Calculated properties

compound; symmetry; case; theory; remark; result
TiAu2MgGe2; R3m; Sb substitutional on Ge (10-fold site), 1 out of 8; DFT (PBEsol); -; ΔE_sub 0.47 eV
WSiC2; R3m; -; DFT (PBE); doubtful: it includes the strain energy of another functional's geometry; heat of formation 0.29 eV/atom
AlGa2InO6; R3; Cd substitutional on Al, 1 out of 4; hybrid DFT (HSE06); -; "calculated max. energy gap near EF 3.309 eV; calculated gap between the highest occupied and lowest unoccupied levels 0.000 eV; total magnetization of the cell 1 Bohr magnetons; largest single-site spin moment (m_max) 0.144 Bohr magnetons"
BiSbS3; -; Pb substitutional on Bi in a sheet, 1 out of 4; DFT (PBE); doubtful: the moment doesn't fit the electron count, so bands are partly filled on this k-mesh; "calculated max. energy gap near EF 0.762 eV; calculated gap between the highest occupied and lowest unoccupied levels 0.000 eV"